Y$_{2}$ScRu$_{5}$B$_{2}$ (P4/mbm) by r2SCAN => volume-normalised absorption cross-section of a small spherical particle in water over 400–700 nm 17 μm²/μm³, volume-normalised absorption cross-section of a small spherical particle in water over 700–1350 nm 5.4 μm²/μm³
Ca2AuSn (P4/mmm) by r2SCAN => volume-normalised absorption cross-section of a small spherical particle in water over 400–700 nm 30 μm²/μm³, volume-normalised absorption cross-section of a small spherical particle in water over 700–1350 nm 3.4 μm²/μm³
La$_{7}$Ni$_{3}$ (P6$_{3}$mc) by r2SCAN => volume-normalised absorption cross-section of a small spherical particle in water over 400–700 nm 18 μm²/μm³, volume-normalised absorption cross-section of a small spherical particle in water over 700–1350 nm 4.0 μm²/μm³
Nb$_{12}$CuAl$_{3}$ (Pmmm) by r2SCAN => volume-normalised absorption cross-section of a small spherical particle in water over 400–700 nm 12 μm²/μm³, volume-normalised absorption cross-section of a small spherical particle in water over 700–1350 nm 4.0 μm²/μm³
Ti6C3ON2 (C2/m) by r2SCAN => volume-normalised absorption cross-section of a small spherical particle in water over 400–700 nm 19 μm²/μm³, volume-normalised absorption cross-section of a small spherical particle in water over 700–1350 nm 9.6 μm²/μm³
ZrFe$_{4}$B (P6/mmm) by r2SCAN => volume-normalised absorption cross-section of a small spherical particle in water over 400–700 nm 13 μm²/μm³, volume-normalised absorption cross-section of a small spherical particle in water over 700–1350 nm 4.5 μm²/μm³
MgAu$_{3}$Zn$_{2}$ (Cmmm) by r2SCAN => volume-normalised absorption cross-section of a small spherical particle in water over 400–700 nm 9.8 μm²/μm³, volume-normalised absorption cross-section of a small spherical particle in water over 700–1350 nm 2.5 μm²/μm³
nickel zinc boride Ni3ZnB (P63/mmc) by r2SCAN => volume-normalised absorption cross-section of a small spherical particle in water over 400–700 nm 24 μm²/μm³, volume-normalised absorption cross-section of a small spherical particle in water over 700–1350 nm 4.9 μm²/μm³